GGA-PBE predicts that an ultrathin sheet of ordered W0.5Mo0.5S2 has an average electron effective mass of 0.40 m_e. GGA-PBE gives orthorhombic FeS2 (+1.5% equibiaxial strain in (001)) an average electron effective mass of 1.49 m_e. r²SCAN gives Al3Y2BN6 (Cm, no. 8) an average electron effective mass of 0.48 m_e. GGA-PBEsol gives ScInO3 (P3m1, no. 156) an average electron effective mass of 0.35 m_e.